Hg3S6Se2Zn5 (P3m1) by LDA -> calculated HOMO-LUMO gap 0.000 eV
MnPtSe4 (C2/m), nanosheet, 1 layer by HSE (remark: not the ground state) -> calculated band-gap energy 0.31 eV